DFT results

Formula; Symmetry; System; Theory; Remark; Formation energy [eV]
ZrTi3Si3Ge; Pm; neutral Si vacancy defect (site 2 of 3), 32-atom cell, μi = μi(pure element); PET-OMat-S (machine-learned potential); -; 2.05
Hf2N2O; I4/mmm; neutral Hf vacancy, 25-atom cell, from the pure elements; PBEsol; -; 14.05
TaCu; R-3m; neutral interstitial H atom, Cu-rich limit, 32-atom supercell; AM05; doubtful: it includes the strain energy of another functional's geometry; -0.36
YAuO2; P6_3/mmc; neutral Au vacancy defect, (0001) biaxial strain ε = -1.5%, 32-atom cell, relative to the pure elements; r2SCAN; doubtful: it includes the strain energy of another functional's geometry; 1.50
beta-Ti3Au; Pm-3n; neutral Au vacancy, 32-atom cell, Au-rich; PET-OMAD-S (machine-learned potential); -; 4.14
Bi13O20; I23; neutral O vacancy defect (3-fold site), Bi-rich limit, 33-atom supercell; r2SCAN; -; 0.63
orthorhombic indium monosulfide; -; neutral S interstitial, In-rich limit, 32-atom supercell; PET-MAD-S 1.6 (machine-learned potential); doubtful: it relaxed to a cell whose proportions differ from the given one's by over 8%; 2.41
beta-silicon nitride; -; neutral N interstitial, N-rich limit, 28-atom supercell; PBE+D3(BJ); doubtful: it includes the strain energy of another functional's geometry; 4.79
InGaNAs; R3m; neutral Ga-on-As antisite, 28-atom cell, from the pure elements; PBEsol; -; 1.52
ordered Si0.5Ge0.5O2; Cmmm; neutral Si on the Ge site, in-plane biaxial strain of -2.25%, (001)-oriented ({001} in the tetragonal setting), supercell size 24 atoms, elemental reference states; rSCAN; doubtful: it includes the strain energy of another functional's geometry; -2.98
FeB-type LaSi; Pnma; neutral La vacancy, 32-atom cell, Si-rich; BLYP; doubtful: it includes the strain energy of another functional's geometry; 0.70
TaWMo2S8; Pmm2; neutral Mo vacancy defect (site 2 of 2), 24-atom cell, μi = μi(pure element); PET-OMat-S (machine-learned potential); doubtful: it includes the strain energy of another functional's geometry; 6.43
CoF2; P42/mnm; neutral Co vacancy, 24-atom cell, Co-rich; RPBE; doubtful: it includes the strain energy of another functional's geometry; 1.32
ordered SnS1.75Se0.25; R3m; neutral interstitial F atom, 24-atom cell, μi = μi(pure element); r2SCAN+rVV10; doubtful: it includes the strain energy of another functional's geometry; -1.27
ordered Ga0.25Al0.75As; Amm2; neutral interstitial F atom, 32-atom cell, μi = μi(pure element); SevenNet-l3i5 (machine-learned potential); -; -2.79
ordered CdS0.5Se0.5; P4/mmm; neutral Se vacancy defect, 32-atom cell, μi = μi(pure element); PBE+D4; doubtful; 2.07
MgCdZn2O4; Pm; neutral Cd on the Mg site, 32-atom cell, μi = μi(pure element); r2SCAN; -; 3.41
Si4Ge3C; P-43m; neutral Ge on the C site, 32-atom cell, μi = μi(pure element); r2SCAN; -; -1.63
Hf2ZrNb2S10; P1; neutral S vacancy defect (site 4 of 10), 30-atom cell, μi = μi(pure element); PBE+D3(BJ); -; 2.79
MgSnBi2; R3m; neutral Bi vacancy defect (next to 3 Mg and 1 Sn), 28-atom cell, μi = μi(pure element); MACE-MPA-0 (machine-learned potential); doubtful: it relaxed to a cell whose proportions differ from the given one's by over 8%; 0.25
Cd2HfZrO6; R3; neutral Zr on the Cd site (site 2 of 2), 30-atom cell, μi = μi(pure element); r2SCAN; doubtful: it includes the strain energy of another functional's geometry; -3.20
NbSe2 (niobium diselenide); -; neutral Nb on the Se site in a sheet, Se-rich limit, 36-atom supercell; PBEsol; -; 5.47
HfSnS2Se2; Pm; neutral Se on the Sn site, 24-atom cell, μi = μi(pure element); PBE; doubtful: it includes the strain energy of another functional's geometry; 1.07
Mg3P2 (magnesium phosphide); P-3m1; neutral Mg vacancy defect (4-fold site), Mg-rich limit, 30-atom supercell; r2SCAN; -; 3.47